Simulation summary

compound, system, theory, remark, result
the reaction cyclo[CCCHCH(O)CHCH]* → cyclo[CCCCHCH(O)CH]* + H* on Mo(110), -, RPBE//rev-vdW-DF2, not checked against measurements, reaction energy for separately adsorbed reactants and products 0.39 eV
bare Ru(0001) surface, "reaction RuCp2 → C10H9Ru* + H* (by C-H scission; RuCp2 = bis(cyclopentadienyl)ruthenium) at a full inhibitor layer of bis(dimethylamino)dimethylsilane (bound by SiMe2(NMe2)2 → SiC6H17N2* + ½ H2; 1.9 per nm²), 1.57 nm² supercell", optB88-vdW//r2SCAN+rVV10, "not checked against measurements; the inhibitors move aside, over an unknown barrier", "reaction energy with the products still adsorbed, referenced to the separated reactants 0.17 eV"
reaction IrO(chd)* → Ir(chd)* + O* on Ir(211), "chd: 1,3-cyclohexadiene", rev-vdW-DF2, this method puts whole depositions too far uphill, reaction energy for separately adsorbed reactants and products -0.98 eV
bare β-Si3N4(0001), "etch step CHF3(g) → CHF (on 1 N) + 2 F (each on 1 Si), with the surface's Si-N parted (CHF3 breaking its C-F bond), 1.50 nm² cell", r2SCAN+rVV10, "not checked against measurements; the surface is metastable, as it has a lower form", product energy relative to the separated reactants -5.60 eV
CH₃F* → CH₃* + F* on the Al-terminated θ-CuAl₂(001) surface, -, RPBE//rev-vdW-DF2, not checked against measurements, reaction energy for separately adsorbed reactants and products -2.44 eV
m-HfO₂(001) surface hydroxylated with 7.6 bridge-bonded OH per nm², "reaction O-H* + (O)2Hf(NEtMe)2* → (O)3Hf(NEtMe)* + HNEtMe (later ligand exchange; following O-H* + Hf(NEtMe)4 → O-Hf(NEtMe)3* + HNEtMe and then O-H* + O-Hf(NEtMe)3* → (O)2Hf(NEtMe)2* + HNEtMe; the grafted Hf is bonded to three O of the surface), 1.06 nm² surface cell", HSE06-D3(BJ)//r2SCAN+rVV10, not checked against measurements; may be largely strain, "energy change of reaction, final state = separated products 0.91 eV; pre-desorption reaction energy (to adsorbed products) -0.38 eV; product desorption energy 1.29 eV"
"bare WC(0001), ending in W", "etch step HBr(g) → Br (on 3 W) + H (on 3 W) (HBr breaking its H-Br bond), 0.88 nm² surface cell", rev-vdW-DF2//r2SCAN+rVV10, not checked against measurements, reaction energy relative to the separated reactants -3.33 eV
the reaction C2H5* → C2H4* + H* on N-terminated ε-TaN(10-11), -, RPBE//rev-vdW-DF2, not checked against measurements, reaction energy for separately adsorbed reactants and products -0.72 eV